Crystal & Space group & System & measured & Theory & Remark & Largest spin moment on one atom [μB] \\
\hline
TlRbNiF₄ & No. 107 & - & - & PBEsol & - & 1.695 \\
CoCuRh₄O₈ & No. 216 & - & - & r2SCAN & - & 2.570 \\
ScBiFe2O6 & R3 & - & - & LDA & - & 3.473 \\
CaNi₂F₈ & No. 97 & - & - & PBE+U & - & 1.130 \\
Na₂CeYSe₄ & No. 12 & - & - & r2SCAN & - & 0.991 \\
NiMn & No. 123 & uniaxial [001] strain of +1.5%, laterally clamped & - & PBE & - & 2.827 \\
LaCrO3 & Pm-3m & - & LaCrO3 (Pnma): ordered moment = 2.45 μB (for Cr, 4.2 K) & PBEsol & not the ground state & 2.206 \\
Nb₅Ni₄As₄ & No. 87 & - & - & PBE & - & 0.000 \\
EuRu4Sb12 & Im-3 & - & - & PBE+U & - & 6.740 \\
KFeZrF₇ & No. 63 & - & - & PBE+U & - & 3.800 \\
InCrBr₃ & No. 14 & biaxially strained by -1.5% in the (001) plane, cell otherwise fixed & - & r2SCAN+rVV10 & - & 3.780 \\
Sr2FeB6O12 & P-1 & - & - & r2SCAN & - & 3.670 \\